Calculated properties

Compound, Case, Functional, Remark, Result
amorphous HfO₂ with 6.7 OH/nm², "tetrakis(dimethylamido)hafnium adsorbed on a full inhibitor layer of p-toluidine (bound by toluidine + OH* → C7H8N* + H2O; 4.2 per nm²), 1.19 nm² periodic slab, gas held at 10 Pa", transition-state theory on r2SCAN+rVV10, not checked against measurements; one patch of a glass that a learned potential made; with estimated vibrations, "log10 of the equilibrium fractional coverage of the molecular (non-dissociated) precursor state at 250 °C, ignoring its reactions -9.6"
2×1-reconstructed Ge(100) with both atoms of each dimer terminated by one H apiece, "tricarbonyl(trimethylenemethane)ruthenium adsorbed, 1.28 nm² periodic slab, gas held at 10 Pa", transition-state theory on rev-vdW-DF2//r2SCAN+rVV10, not checked against measurements, "log10 of the equilibrium fractional coverage of the molecular (non-dissociated) precursor state at 250 °C, ignoring its reactions -10.4"
clean Co(0001), "H2O adsorbed on a full inhibitor layer of ethanol (bound by EtOH → C2H5O* + ½ H2; 5.4 per nm²), 1.47 nm² periodic slab, gas held at 10 Pa", transition-state theory on rev-vdW-DF2//r2SCAN+rVV10, r2SCAN+rVV10 missed its lab check on layers' densities and losses; includes a rearrangement of the surface, "log10 of the equilibrium fractional coverage of the molecular (non-dissociated) precursor state at 250 °C, ignoring its reactions -13.5"
clean Rh(111), "MoCl5 adsorbed on a full inhibitor layer of aniline (bound by aniline → C6H6N* + ½ H2; 3.0 per nm²), less one molecule per cell,, 0.99 nm² periodic slab, gas held at 10 Pa", transition-state theory on optB88-vdW//r2SCAN+rVV10, not checked against measurements; its electronic state is in doubt; r2SCAN+rVV10's magnetism here may be an artefact; with estimated vibrations, "log10 of the equilibrium fractional coverage of the molecular (non-dissociated) precursor state at 400 °C, ignoring its reactions 0.0"
clean Ru(0001), "dicarbonyl(cyclopentadienyl)cobalt adsorbed on a full inhibitor layer of acetic acid (bound by AcOH → C2H3O2* + ½ H2; 7.6 per nm²), 1.57 nm² periodic slab, gas held at 10 Pa", transition-state theory on optB88-vdW//r2SCAN+rVV10, not checked against measurements; with estimated vibrations, "log10 of the equilibrium fractional coverage of the molecular (non-dissociated) precursor state at 250 °C, ignoring its reactions -8.6"
bare TiN(100), "Mo(CO)6 adsorbed on a full inhibitor layer of methanethiol (bound by MeSH → CH3S* + ½ H2; 6.2 per nm²), 1.78 nm² cell, gas at 10 Pa", transition-state theory on optB88-vdW//r2SCAN+rVV10, not checked against measurements; with estimated vibrations, "log10 of the equilibrium fractional coverage of the molecular (non-dissociated) precursor state at 250 °C, ignoring its reactions -8.4"
clean W(110), "TaCl5 adsorbed on a full inhibitor layer of aniline (bound by aniline → C6H6N* + ½ H2; 2.7 per nm²), less one molecule per cell,, 1.48 nm² periodic slab, gas held at 10 Pa", transition-state theory on rev-vdW-DF2//r2SCAN+rVV10, not checked against measurements; with estimated vibrations, "log10 of the equilibrium fractional coverage of the molecular (non-dissociated) precursor state at 400 °C, ignoring its reactions 0.0"
bare Cu(111), "Co(CO)3(NO) adsorbed on a full inhibitor layer of butanethiol (bound by BuSH → C4H9S* + ½ H2; 6.1 per nm²), less one molecule per cell,, 1.48 nm² cell, gas at 10 Pa", transition-state theory on r2SCAN+rVV10, not checked against measurements; with estimated vibrations, "log10 of the equilibrium fractional coverage of the molecular (non-dissociated) precursor state at 250 °C, ignoring its reactions -8.9"